•N≡Ga3 center near the interface of Al2O3 on GaN(0001), 1.0 Å into the GaN from interface 2, the N face, (000-1), of GaN against Al2O3, total charge 0, reaction: N-H → bare N + H on a nearby anion by HSE06 (remark: one path at one site in one model; not checked against measurements) → Ea (forward) 1.60 eV, reverse activation energy 0.09 eV, energy of the final state relative to the initial state 1.51 eV
CH3OH adsorbed on Mo(110) precovered with 1.8 CH2CHCHCH2 per nm², 1.12 nm² cell by rev-vdW-DF2 (remark: the layer has a lower arrangement that the search missed) → q_Bader(ads) -0.06 e, work function change upon adsorption, ΔΦ -0.44 eV, ω_max of the adsorbate (harmonic) 3319 cm^-1
short-circuited MIM structure (insulator: wurtzite AlN(0001), electrodes: IrAl(110)), 8 cation planes thick, CsCl-type IrAl strained to fit the film, abrupt single-domain model, polarized from bottom to top, with one N vacancy in the outermost layer at the bottom interface, one per 83 Å², neutral cell, planes counted from the interface that the polarization points away from by r2SCAN+rVV10 (remark: not checked against measurements; the electrode is strained by up to 5.8%; an electrode reconstructed) → out-of-plane component of the cation–anion relative polar displacement for cation layer 7 0.59 Å, out-of-plane component of the cation–anion relative polar displacement for cation layer 8 0.62 Å
oxidation of SiH(SiH3)2-H at its Si-H bond by H2O2 with added HF in aqueous solution (cluster model of Si), extra explicit H2O: 3, etchant: 1 M and preassociated, oxidation: single-step by ωB97M-V/C-PCM//B3LYP-D4 (remark: this method missed its lab check; the change with temperature is unreliable) → log10 of the Eyring rate constant per bond (s⁻¹) at 80 °C and 1 M preassociated etchant -10.9
rhombohedral aluminum fluoride, Ca_Al by HSE06 (remark: the host's gap may be too narrow; not checked against measurements) → ε(0/-1) − Ev 1.25 eV, Ec − ε(0/-1) 9.30 eV
Al3Zr (I4/mmm), free-standing 1.15 nm diameter [100] nanowire, D023 structure, 24 atoms per repeat, as Al18Zr6 by r²SCAN (remark: this method missed its lab check on elements' work functions; magnetic here, unlike the bulk, perhaps spuriously) → work function 3.99 eV
GaN(10-10) with coadsorbed OH and H, one on each first-layer Ga and N atom, respectively, N atom (in C8H25HfN4; bonded to H, 2 C and Hf) of reacted Hf(NMe2)4 (split into C6H18HfN3 (on O) and C2H7N (with H from the slab, with no bond to the surface)), coverage = 1.01/nm2 by HSE06 ΔSCF on r2SCAN+rVV10 geometries (remark: not checked against measurements; other products may be lower) → shift of the nitrogen 1s binding energy from that of nitrogen bonded to 2 C and one Hf in tetrakis(dimethylamino)hafnium vapour 1.56 eV
a-HfO2-coated WSe2 monolayer, O atom (bonded to 1 H at 0.97 Å and 2 Hf at 2.11 to 2.16 Å; bonded to the added H; 0.8 Å into the amorphous HfO2 from the interface) at a Se vacancy with added 2 H (charge +2; 1.3 Å into the monolayer WSe2 from the interface) in a stack by HSE06 on HSE06+D3(BJ) geometries (remark: one small model of the interface) → IAO atomic charge of oxygen in the electronic ground state -0.78 e
bixbyite yttrium oxide, Al_Y–Hf_Y, charge 0, spin 1/2, on the Y site with 6 O at a mean 2.28 Å and the Y site with 6 O at a mean 2.28 Å, about C1 symmetry, nucleus: Al with 4 O at 1.81 to 1.88 Å, part of the defect, 3.37 Å from the atom with the most spin by DD-PBE0 on HSE06 geometries → ²⁷Al quadrupolar coupling constant 14.0 MHz, spin density integrated over the atom's Voronoi cell 0.003 electrons
(10-10) surface of β-Si3N4 bearing 4.5 NH2 and 4.5 NH per square nanometer, band of the antisymmetric C-H stretch of CH3 bonded to Si (6 modes per cell) at the reacting site after the step N-H* + SiMe3(NMe2) → N-SiMe3* + HNMe2, cell covering 1.3 square nanometres by rev-vdW-DF2 (remark: such values missed their lab check in r2SCAN+rVV10; the product may have lower forms) → intensity-weighted mean harmonic frequency 3004 cm^-1
interstitial O near the interface of amorphous ZrO2 on amorphous Al2O3, 5.3 Å into the amorphous ZrO2 from interface 1, bonded to 3 Zr at charge +2, bonded to 3 Zr at charge -2 by HISS (remark: one site in one model; a metastable level in HSE06; its depth differs with its charge; the same calculation in HSE06 missed its lab check) → defect level (0/-1) above EV of a-ZrO2 3.29 eV
α-cristobalite SiO2(101) with 4.9 single silanols per nm², etch step (*O)2SiCl2 + HCl(g) + H2O(g) → (*O)SiCl3 + *OH + H2O(g) (HCl breaking the Si-O back bond, with H2O as the proton's relay; once the site has reacted with 1 HCl), 1.63 nm² cell by r2SCAN+rVV10 (remark: not checked against measurements; a better way to the gas may need less) → desorption energy of the gas-phase product 0.62 eV
C on Si's site near the interface of nitrided SiO2 on 4H-SiC(11-20), 6.8 Å into the 4H-SiC from interface 1 by HSE06 (remark: one site in one model; shallow levels aren't counted) → lowest-energy charge state throughout the 4H-SiC gap 0.00 e
Co(CO)/CoAl(110) adsorption system (Al/Co-terminated, 13.2 Al/nm² preadsorbed), 0.91 nm² of surface per periodic cell by r2SCAN+rVV10//rev-vdW-DF2 (remark: the same calculation in rev-vdW-DF2 missed its lab check on clean surfaces; the slab's lower magnetic state isn't used) → ΔE_form (ref. Co(s), CH4(g), H2O(g), H2(g)) -0.11 eV
gaseous AlC3Cl2H9OSi in the saturated vapor over solid Al2(OSiMe3)2Cl4, molecular crystal, sp. gr. P21/c, Z(primitive) = 2 by r2SCAN-D4//rev-vdW-DF2 (remark: the same calculation in rev-vdW-DF2 missed its lab check on differences between like compounds; melting and decomposition are ignored; this method overstates metal-organics' vapor pressures, on average over tenfold) → mole fraction at the temperature giving a vapor pressure of 1 Torr 1.2e-16
rutile germanium dioxide (P42/mnm), Si_Ge–Si_Ge, charge 0, atom: O with 2 Si at 1.81 to 1.88 Å and 1 Ge at 1.90 Å, 1.8 Å from the defect by r2SCAN ΔSCF (remark: such values missed their lab check) → O 1s core-level shift (CLS) referenced to the ideal bulk crystal 0.04 eV, initial-state term of ΔEB(O 1s) (defective minus perfect crystal) -0.18 eV, core-hole screening component of the oxygen 1s XPS chemical shift vs. the defect-free crystal 0.22 eV
amorphous InGaZnO4 with 6.9 OH per nm², O atom (in C6H17HfN2O; bonded to H and Hf) of the adsorbed product of the step O-Hf(NEtMe)3* + H2O → O-Hf(NEtMe)2(OH)* + HNEtMe (earlier: Hf(NEtMe)4 binds at O-H and loses NEtMe as HNEtMe), coverage 0.86 per nm² by r2SCAN+rVV10 (remark: one small patch, and a learned potential made the glass; the surface is metastable, as it has a lower form; the product may have lower forms) → O-H bond distance 0.95 Å, O-Hf bond distance 1.94 Å, height h above the top non-H atom of the adsorbate-free slab 1.2 Å
α-alumina, Pb_Al, charge 0, spin 1/2, about C3 symmetry, nucleus: Al with 6 O at 1.88 to 1.96 Å, 2.96 Å from the atom with the most spin by DD-PBE0 on HSE06 geometries (remark: the isotropic part lacks core polarization) → a_iso(²⁷Al) -2.71 MHz, ²⁷Al dipolar hyperfine coupling b (A∥ = a_iso + 2b) 0.38 MHz
amorphous gallium-zinc oxide (1:2 Ga:Zn), Ga atom (bonded to 4 O; to 5 O without the defect; 2.37 Å from the defect) at an O vacancy holding one H (charge +1; as H on metal; the missing O was bonded to 2 Ga and 1 Zn; nearest metals Ga at 2.1 Å, Zn at 2.3 Å, Ga at 2.4 Å, Ga at 3.0 Å and Zn at 3.2 Å) by LAK on r2SCAN geometries (remark: such values missed their lab check; a learned potential made the glass; includes a lasting rearrangement of the glass) → ⁷¹Ga C_Q 31.7 MHz
monoclinic hafnium oxide, Al_Hf–W_Hf, charge 0, spin 1/2, about C1 symmetry, nucleus: O with 1 W at 1.96 Å and 2 Hf at 2.13 to 2.17 Å, 1.96 Å from the atom with the most spin by HSE06 → isotropic hyperfine parameter a for ¹⁷O 0.62 MHz, ¹⁷O anisotropic HFCC A_aniso (A∥ = A_iso + 2A_aniso) -7.20 MHz, oxygen-17 quadrupole coupling constant (QCC) -3.74 MHz, η_EFG 0.89, spin density integrated over the atom's Voronoi cell 0.044 electrons, site-projected net spin of p character (PAW sphere) 0.017 electrons
a single Os adatom on Ta(110) by GGA-PBEsol (remark: the same calculation in r2SCAN+rVV10 missed its lab check on barriers) → lowest hopping diffusion barrier 0.849 eV
AlN(10-10) with coadsorbed NH2 and H, one on each first-layer Al and N atom, respectively, surface N atom (bonded to 3 Al, and to Al of the adsorbate; 1.8 Å below the adsorbate-free surface's top heavy atom) beside the adsorbed product of the step N-AlMe(OiPr)* + N2H4 → N-Al(OiPr)(NHNH2)* + CH4 (earlier: AlMe2(OiPr) monomer binds at N-H and loses Me as CH4), coverage = 1.08/nm2 by r2SCAN on r2SCAN+rVV10 geometries (remark: the product may have lower forms) → ground-state partial charge on N from Bader analysis -2.39 e, Bader charge of N with the core hole (hole charge included) -1.76 e
amorphous gallium-zinc oxide (1:5 Ga:Zn), Zn atom (with a share of the trapped electrons; neighbours O at 1.94, 2.05 and 2.06 Å; nearest metal Zn at 2.52 Å; 2.62 Å from the defect) at interstitial H (charge -1; as a hydroxyl; nearest metals Ga at 2.2 Å, Ga at 2.5 Å, Zn at 2.6 Å, Zn at 2.6 Å and Zn at 2.9 Å) by LAK on r2SCAN geometries (remark: such values missed their lab check; a learned potential made the glass; it may ionize in a larger cell; metals trap two of the electrons, and in HSE06 such forms are almost never as stable as charge +1) → ⁶⁷Zn C_Q -13.3 MHz, quadrupolar asymmetry 0.54
Si(OSiH3)F2–OSiH3 + H3O⁺(aq) (Si–O acid hydrolysis, SiO2 cluster model), 2 additional explicit water molecules, 1 M etchant, associative mechanism by r2SCAN-D4/SMD//B3LYP-D4 (remark: this method missed its lab check; probably too high, as the hydronium must stay beside the bond) → Gibbs energy change ΔG for forming the prereaction complex from the separated reactants at 25 °C 33.4 kJ/mol, Gibbs free energy of the first transition state (Si-O bond formation) relative to the separated reactants at 25 °C 78.4 kJ/mol, relative free energy ΔG of the adduct IM1 at 25 °C (separated reactants taken as zero) 72.6 kJ/mol, relative free energy of the second transition structure (H transfer) at 25 °C, with the sum of the isolated reactants set to zero 72.2 kJ/mol, Gibbs free energy of the second intermediate (adduct) relative to the separated reactants at 25 °C 75.8 kJ/mol, G_rel of the 3rd intermediate (adduct, T = 25 °C, zero at isolated reactants) 79.5 kJ/mol